We ran DFT-r2SCAN on the (113) surface of TiWAl6 (P4/mmm) and found that its vacuum work function is 4.26 eV.
We ran DFT-r2SCAN on a (0001)-oriented Ca<sub>2</sub>Au<sub>6</sub>Sb surface (P-3) and found that its vacuum work function is 3.47 eV.
We ran DFT-r2SCAN on a (11-20)-oriented C40 HfSn<sub>2</sub> surface and found that its vacuum work function is 4.06 eV.
We ran DFT-r2SCAN on the (100) surface of kingstonite (Rh3S4) (C2/m) and found that its vacuum work function is 5.80 eV.
We ran DFT-r2SCAN on a (11-21)-oriented WCo<sub>3</sub> surface (P-6m2) and found that its vacuum work function is 4.11 eV.
When a (31-1)-oriented monoclinic FeGe surface is calculated with DFT-r2SCAN, the vacuum work function is 4.38 eV.
We ran DFT-r2SCAN on a (001)-oriented V<sub>2</sub>Sb surface (I4/mmm) and found that its vacuum work function is 4.26 eV.
When a (31-1)-oriented Pd<sub>6</sub>Ag<sub>3</sub>Ge surface (P2<sub>1</sub>/m) is calculated with DFT-r2SCAN, the vacuum work function is 4.80 eV.